A Ga atom (bonded to 5 O; 3.86 Å from the defect) at an O vacancy holding two H (charge 0; as two H on metals; the missing O was bonded to 1 In, 2 Ga and 1 Zn; nearest metals Zn at 1.9 Å, Ga at 2.0 Å, In at 2.2 Å, Ga at 3.0 Å and Ga at 3.2 Å) in In-Ga-Zn oxide (amorphous, 1:2:1 metal atomic ratio) was studied in LAK on r2SCAN geometries (remark: such values missed their lab check; a learned potential made the glass; includes a lasting rearrangement of the glass), where its ⁷¹Ga C_Q equals 13.2 MHz.